First-principles data

At the GGA-PBE level, the (100) surface of Ti2SiGe3 (C2) (6.5 Å film) shows a mean distance to the nearest neighbour of 2.587 Å, a distance between the film's outermost nuclei of 4.678 Å and a shortest distance between two atoms of 2.529 Å.

According to GGA-PBE, alpha-Sr2VO4 (remark: doubtful: it includes the strain energy of another functional's geometry) has a formation energy of -2.76 eV/atom.

According to GGA-PBE, a substitutional oxygen impurity at the nitrogen site (O_N) in rock-salt titanium nitride (12.5% O-doped) has a lattice constant a of 4.258 Å, a mean distance from the doped site to its 6 nearest neighbours of 2.222 Å and a change in volume per atom of 0.716 %.

At the SevenNet-l3i5 (machine-learned potential) level, a substitutional iodine impurity at the tellurium site (I_Te) (site 3 of 4) in Td-tungsten ditelluride (1/16 substitution) (remark: doubtful: it includes the strain energy of another functional's geometry) shows a substitution energy of 0.17 eV.